First-principles data

substitutional Rh on the Pt site in freestanding 1T-PtS₂ monolayer by HSE06 (remark: such values missed their lab check) -> transition level above valence band (+1/0) -0.13 eV, transition level below conduction band (+1/0) 2.82 eV, transition level relative to the vacuum level (+1/0) -7.15 eV, transition level above valence band (0/-1) 0.86 eV, transition level below conduction band (0/-1) 1.83 eV, transition level relative to the vacuum level (0/-1) -6.16 eV
monoclinic hafnium oxide (space group P2₁/c), O vacancy defect next to a substitutional Nb impurity at the Hf site, on the O site with 4 Hf neighbours at a mean 2.20 Å, net spin 1 μB at charge -2 and 2 μB at charge -3, in a metastable form at charge -3 by DD-r²SCAN -> transition level above valence band (-2/-3) 6.24 eV, transition level below conduction band (-2/-3) 0.34 eV
a-InGaZnO (In:Ga:Zn = 4:2:3) with one O atom replaced by N, at an O site originally bonded to Zn at 1.94 Å, In at 2.12 Å, In at 2.24 Å, In at 2.28 Å by HSE06 (remark: a learned potential made the glass; not checked against measurements, and a related check on crystals missed; one site in one model) -> transition level above valence band (+1/-1) 1.29 eV
rutile TiO2 (space group P42/mnm), Ag on Ti's site, net spin 0 μB at charge -1 and 1 μB at charge -2, in a metastable form at charge -2 by DD-r²SCAN (remark: the spin is unsure; depends on the cell's size) -> transition level above valence band (-1/-2) 1.20 eV, transition level below conduction band (-1/-2) 2.28 eV
B-tantalum pentoxide, substitutional Gd impurity at the Ta site by HSE06 (remark: the host's gap is unsure; 4f levels left out) -> transition level above valence band (0/-2) 1.21 eV, transition level below conduction band (0/-2) 3.55 eV
Ga_Te point defect in suspended monolayer GaTe by HSE06 (remark: the defect holds the carrier little better than the perfect sheet does; such values missed their lab check) -> transition level above valence band (+2/+1) -0.49 eV, transition level below conduction band (+2/+1) 2.66 eV, transition level relative to the vacuum level (+2/+1) -6.21 eV
substitutional Nb on the Zr site in freestanding 1T-ZrSe₂ monolayer by rev-vdW-DF2 (remark: depends on the cell's size; such values missed their lab check) -> transition level above valence band (-1/-2) 0.76 eV, transition level below conduction band (-1/-2) -0.31 eV, transition level relative to the vacuum level (-1/-2) -5.00 eV
Os on Pt's site in free-standing monolayer 1T-PtSe2 by dielectric-dependent range-separated hybrid r²SCAN (remark: such values missed their lab check) -> transition level above valence band (+1/0) 0.47 eV, transition level below conduction band (+1/0) 2.00 eV, transition level relative to the vacuum level (+1/0) -5.97 eV, transition level above valence band (0/-1) 1.53 eV, transition level below conduction band (0/-1) 0.94 eV, transition level relative to the vacuum level (0/-1) -4.91 eV